Simulation summary

gaseous VOF3, name: trifluorooxovanadium by binary-encounter-Bethe (BEB) theory on G0W0 levels//ωB97X-D3(BJ) (remark: not checked against measurements) => total electron-impact ionization cross section at 200 eV 7.33 Å², total electron-impact ionization cross section at 500 eV 4.91 Å², total electron-impact ionization cross section at 1000 eV 3.14 Å²
gaseous TaF4Cl, name: chlorotetrafluorotantalum by binary-encounter-Bethe (BEB) theory on G0W0 levels//ωB97X-D3(BJ) (remark: not checked against measurements) => total electron-impact ionization cross section at 200 eV 9.96 Å², total electron-impact ionization cross section at 500 eV 6.42 Å², total electron-impact ionization cross section at 1000 eV 4.05 Å²
gaseous SnH2F2, name: difluorodihydridotin by binary-encounter-Bethe (BEB) theory on G0W0 levels//ωB97X-D3(BJ) (remark: not checked against measurements) => total electron-impact ionization cross section at 200 eV 5.45 Å², total electron-impact ionization cross section at 500 eV 3.42 Å², total electron-impact ionization cross section at 1000 eV 2.13 Å²